{"compound": "YFe2", "space_group": "P6_3/mmc", "method": "r2SCAN", "mean atomic volume [Å3/atom]": 16.9}
{"compound": "lutetium oxide fluoride", "space_group": "P4_2/mmc", "method": "r2SCAN+rVV10", "formation energy per atom [eV/atom]": -4.13}